First-principles data

compound  system  functional  remark  initial-state Zn 1s binding-energy shift (relative to its element's mean in the defect-free film) [eV]  initial-state Zn 1s binding-energy shift (relative to the same atom without the defect) [eV]
amorphous InGaZnO4 of low density (4.75 g/cm³)  Zn atom (bonded to 3 O; to 4 O without the defect; 2.50 Å from the defect) at an O vacancy holding two H (charge 0; as two H on metals; the missing O was bonded to 2 In and 1 Zn; nearest metals In at 2.1 Å, In at 2.5 Å, Zn at 2.5 Å, Zn at 2.6 Å and Zn at 3.7 Å)  r²SCAN  not checked against measurements; a learned potential made the glass; with the core hole its sign may differ  0.71  0.61